Calculated properties

Compound	System	Functional	Remark	Result
clean c-TaN(100) with a distorted structure	surface Ta atom (bonded to 5 N, and to Zn and C of the adsorbate; 0.6 Å below the adsorbate-free surface's top heavy atom; one of 2 alike) beside intact adsorbed ZnEt2, areal coverage of 0.65 per square nanometer	r2SCAN+rVV10	the thin slab distorts; the surface is metastable, as it has a lower form	smallest bonded Ta–N distance 2.19 Å; Ta-N bond length (max) 2.31 Å; Ta–Zn bond length to the adsorbate 2.80 Å; Ta–C bond length to the adsorbate 2.81 Å
Al2O3(0001) (α phase, clean surface)	Ta atom (bonded to 4 N, and to O of the surface) of intact adsorbed Ta(NtBu)(NEt2)3, areal coverage of 0.73 per square nanometer	r2SCAN+rVV10	partly dissociated, with a bond stretched by over 18%	smallest bonded Ta–N distance 1.78 Å; Ta-N bond length (max) 2.37 Å; adsorbate–surface Ta–O bond length 2.18 Å; height relative to the topmost heavy atom of the surface before adsorption 2.3 Å
hydroxylated anatase TiO2(001), with 4.7 terminal OH per nm²	Ta atom (in C8H24N4Ta; bonded to 4 N, and to O of the surface) of the adsorbed product of the step O-H* + Ta(NMe2)5 → O-Ta(NMe2)4* + HNMe2, coverage 0.78 per nm²	r2SCAN+rVV10	the real surface's full reconstruction is left out; the product may have lower forms	smallest bonded Ta–N distance 1.94 Å; Ta-N bond length (max) 2.06 Å; adsorbate–surface Ta–O bond length 2.10 Å; height relative to the topmost heavy atom of the surface before adsorption 2.2 Å